Calculated properties

[r²SCAN] Σ9(114) GB in Mo: boundary energy = 2.11 J/m², excess volume = 0.292 Å, specific resistance = 0.8664 fΩ m²